Calculated properties

According to r²SCAN on r²SCAN+rVV10 geometries, a surface Pd atom (bonded to 9 Pd, and to O of the adsorbate; 0.1 Å above the adsorbate-free surface's top heavy atom) beside intact adsorbed MoO2Cl2 on adsorbate-free Pd(111) (0.95 nm⁻² coverage) (remark: at best metastable, as a reacted form is lower) has a Bader charge of Pd (ground state) of 0.08 e and a Bader charge of Pd (with the core hole, counting its charge) of 0.25 e.
According to r2SCAN meta-GGA, Pd_{i} migration in Ta (elemental tantalum) (P4_2/mnm, No. 136) has a Bader charge of Pd (at the transition state) of -1.50 e, a magnetic moment of Pd (at the transition state) of 0 μB, a relaxation volume (at the transition state) of 22.2 Å³ and a shortest Pd-Ta distance (at the transition state) of 2.33 Å.